Computed values

Q: What does r2SCAN-D4//ωB97X-D3(BJ) give for the reactant complex of the gas-phase protolysis Ti(NH2)F3 + NH3 → Ti(NH2)2F2 + HF (singlet) (remark: not checked against measurements)?
A: The enthalpy at 298 K relative to the separated reactants is -63.8 kJ/mol.

Task: estimate the ωB97M-V//ωB97X-D3(BJ) result for the reactant-side complex (gas-phase ligand exchange, Hf(CH3)2I2 + Al(CH3)3 → Hf(CH3)3I + Al(CH3)2I) (singlet state) (remark: not checked against measurements).
Answer: enthalpy at 298 K relative to the separated reactants -71.7 kJ/mol

Q: What does ωB97M-V//ωB97X-D3(BJ) give for the product complex of the gas-phase protolysis MnCp2 + HBr → MnCpBr + CpH (sextet) (remark: not checked against measurements; a ground state's spin is unsure)?
A: The enthalpy at 298 K relative to the separated reactants is -98.6 kJ/mol.

Q: What does ωB97M-V//ωB97X-D3(BJ) give for the reactant complex of the gas-phase protolysis Nb((CH3)3CN)(N(CH3)2)3 + N2H4 → Nb((CH3)3CN)(N(CH3)2)2(NH2NH) + HN(CH3)2 (singlet) (remark: not checked against measurements)?
A: The enthalpy at 298 K relative to the separated reactants is -38.9 kJ/mol.

Q: What does r2SCAN-D4//ωB97X-D3(BJ) give for an intermediate of the gas-phase ligand exchange NbH3Cp2 + Al(CH3)3 → NbH3(CH3)Cp + Al(CH3)2Cp (in the singlet state, with the new bonds and those yet to be cleaved) (remark: not checked against measurements)?
A: The enthalpy at 298 K relative to the separated reactants is 101.4 kJ/mol.

Q: What does PBE0-D3(BJ)//ωB97X-D3(BJ) give for the product complex of the gas-phase ligand exchange MoOF4 + Al(C2H5)3 → MoO(C2H5)F3 + Al(C2H5)2F (singlet) (remark: not checked against measurements)?
A: The enthalpy at 298 K relative to the separated reactants is -196.1 kJ/mol.

Task: estimate the ωB97M-V//ωB97X-D3(BJ) result for the reactant complex of the gas-phase ligand exchange NiCp(NO) + AlCl3 → NiCl(NO) + AlCpCl2 (singlet state) (remark: not checked against measurements; spin-contaminated).
Answer: enthalpy at 298 K relative to the separated reactants -52.6 kJ/mol

Q: What does r2SCAN-D4//ωB97X-D3(BJ) give for the product complex of the gas-phase abstraction In(CH3)3 + NH2 → In(CH2)(CH3)2 + NH3 (doublet) (remark: not checked against measurements)?
A: The enthalpy at 298 K relative to the separated reactants is -89.7 kJ/mol.

Task: estimate the r2SCAN-D4//ωB97X-D3(BJ) result for the reactant complex of the gas-phase abstraction Mo((CH3)3CN)2Cl2 + CH3 → Mo(CH3C(CH2)(CH3)N)((CH3)3CN)Cl2 + CH4 (calculated as a doublet) (remark: not checked against measurements).
Answer: enthalpy at 298 K relative to the separated reactants -4.8 kJ/mol

Q: What does PW6B95-D3(BJ)//ωB97X-D3(BJ) give for the encounter complex in the gas-phase protolytic reaction of AlH(CH3)(NH2) with NH3 yielding AlH(NH2)2 and CH4 (singlet state) (remark: not checked against measurements)?
A: The enthalpy at 298 K relative to the separated reactants is -84.5 kJ/mol.

Task: estimate the PW6B95-D3(BJ)//ωB97X-D3(BJ) result for the initial complex formed by MoI4 and Si2H6 en route to Mo(SiH3)I3 and SiH3I via gas-phase silylation (triplet state) (remark: not checked against measurements).
Answer: enthalpy at 298 K relative to the separated reactants -17.0 kJ/mol

Task: estimate the ωB97M-V//ωB97X-D3(BJ) result for the encounter complex in the gas-phase protolytic reaction of TiCl4 with CH3SH yielding Ti(CH3S)Cl3 and HCl (singlet state) (remark: not checked against measurements).
Answer: enthalpy at 298 K relative to the separated reactants -29.4 kJ/mol

Q: What does PW6B95-D3(BJ)//ωB97X-D3(BJ) give for the reactant complex of the gas-phase ligand exchange Pt(CH3)2(cod) + Al(CH3)2Cl → Pt(CH3)(cod)Cl + Al(CH3)3 (singlet; cod: 1,5-cyclooctadiene) (remark: not checked against measurements)?
A: The enthalpy at 298 K relative to the separated reactants is -73.8 kJ/mol.

Task: estimate the r2SCAN-D4//ωB97X-D3(BJ) result for the product complex of the gas-phase ligand exchange WO2Cl2 + In(CH3)3 → WO2(CH3)Cl + In(CH3)2Cl (singlet) (remark: not checked against measurements).
Answer: enthalpy at 298 K relative to the separated reactants -123.9 kJ/mol

Task: estimate the r2SCAN-D4//ωB97X-D3(BJ) result for an intermediate of the gas-phase ligand exchange Mo((CH3)3CN)2(N(CH3)2)2 + AlH3 → MoH((CH3)3CN)2(N(CH3)2) + AlH2(N(CH3)2) (in the singlet state, with the new bonds and those yet to be cleaved) (remark: not checked against measurements).
Answer: enthalpy at 298 K relative to the separated reactants -148.3 kJ/mol

Task: estimate the PW6B95-D3(BJ)//ωB97X-D3(BJ) result for the product complex (PC) for the ligand exchange SnH2(CH3)2(g) + AlH3(g) → SnH3(CH3)(g) + AlH2(CH3)(g) (singlet state) (remark: not checked against measurements).
Answer: enthalpy at 298 K relative to the separated reactants -57.4 kJ/mol

Q: What does PW6B95-D3(BJ)//ωB97X-D3(BJ) give for the reactant-side complex (gas-phase ligand exchange, PtH(CH3)(CO)2 + AlH3 → PtH2(CO)2 + AlH2(CH3)) (singlet state) (remark: not checked against measurements)?
A: The enthalpy at 298 K relative to the separated reactants is -47.0 kJ/mol.

Task: estimate the PBE0-D3(BJ)//ωB97X-D3(BJ) result for an intermediate of the gas-phase ligand exchange Ir(acac)(CO)2 + TiCl4 → IrCl(CO)2 + Ti(acac)Cl3 (singlet, with both the old and the new bonds; acac: acetylacetonate) (remark: not checked against measurements).
Answer: enthalpy at 298 K relative to the separated reactants -45.6 kJ/mol

Q: What does r2SCAN-D4//ωB97X-D3(BJ) give for an intermediate of the gas-phase ligand exchange TiHCpCl2 + BH3 → TiH2CpCl + BH2Cl (singlet, with both the old and the new bonds) (remark: not checked against measurements)?
A: The enthalpy at 298 K relative to the separated reactants is -94.0 kJ/mol.

Q: What does PBE0-D3(BJ)//ωB97X-D3(BJ) give for the reactant complex of the gas-phase abstraction MoH2(EtCp)2 + OH → MoH2(cyclo[C(CH2CH2)CHCHCHCH])(EtCp) + H2O (calculated as a doublet) (remark: not checked against measurements)?
A: The enthalpy at 298 K relative to the separated reactants is -132.3 kJ/mol.

Task: estimate the PBE0-D3(BJ)//ωB97X-D3(BJ) result for the reactant-side complex (gas-phase ligand exchange, RhCl3 + SiH2I2 → RhCl2I + SiH2ClI) (singlet state) (remark: not checked against measurements; a ground state's spin is unsure).
Answer: enthalpy at 298 K relative to the separated reactants -94.8 kJ/mol

Task: estimate the PBE0-D3(BJ)//ωB97X-D3(BJ) result for the reactant complex of the gas-phase ligand exchange Rh(EtCp)(chd) + Al(CH3)3 → Rh(CH3)(chd) + Al(EtCp)(CH3)2 (singlet; chd: 1,3-cyclohexadiene) (remark: not checked against measurements).
Answer: enthalpy at 298 K relative to the separated reactants -26.0 kJ/mol

Q: What does PW6B95-D3(BJ)//ωB97X-D3(BJ) give for the product complex of the gas-phase protolysis TaCp(CO)4 + HBr → TaBr(CO)4 + CpH (singlet state) (remark: not checked against measurements)?
A: The enthalpy at 298 K relative to the separated reactants is 48.5 kJ/mol.

Task: estimate the r2SCAN-D4//ωB97X-D3(BJ) result for an intermediate of the gas-phase silylation Hf(N(CH3)2)4 + SiHCl3 → Hf(N(CH3)2)3(SiCl3) + HN(CH3)2 (singlet, whose only reacting bonds are the old Hf-N and the new H-N, off the path) (remark: not checked against measurements).
Answer: enthalpy at 298 K relative to the separated reactants -17.4 kJ/mol